crystal & symmetry & method & result \\
\hline
EuI$_2$N$_2$Sr$_3$ & P3m1 & r2SCAN+rVV10 & electron mass (in the ab plane) 0.61 m_e; electron mass (along c) 13 m_e \\
LaHoPdSe$_{3}$ & P2$_{1}$/m & r²SCAN & electron mass (at 7° from the normal to the bc plane) 0.27 m_e; electron mass (along b) 0.34 m_e; electron mass (at 7° from c) 2.9 m_e \\
BaIn$_{2}$As$_{2}$O$_{7}$ & R32 & r²SCAN & electron mass (in the ab plane) 1.6 m_e; electron mass (along c) 1.1 m_e \\
Al(NH$_{3}$)$_{2}$I$_{3}$ & C2/m & r2SCAN+rVV10 & electron mass (normal to the bc plane) 0.29 m_e; electron mass (along b) 0.42 m_e; electron mass (along c) 0.88 m_e \\
KMgNiAtO$_{6}$ & P312 & r2SCAN+U & electron mass (in the ab plane) 0.89 m_e; electron mass (along c) 1.7 m_e \\
C$_{14}$H$_{12}$BrClOS & P1 & r2SCAN+rVV10 & electron mass (at 7° from c) 7.4 m_e; electron mass (at 21° from [1−10]) 12 m_e \\
NaPbCrF$_{6}$ & P$\bar{3}$1c & r2SCAN+U & electron mass (in the ab plane) 3.1 m_e; electron mass (along c) 1.7 m_e \\
Na$_{3}$CoGa$_{3}$O$_{8}$ & R$\bar{3}$m & r2SCAN+U & electron mass (in the ab plane) 0.96 m_e; electron mass (along c) 2.2 m_e \\